Calculated properties

Zn3In2F8 (No. 12) by r²SCAN+rVV10 → density 4.48 g/cm³, energy above competing phases 62 meV/atom, cohesive energy 3.68 eV/atom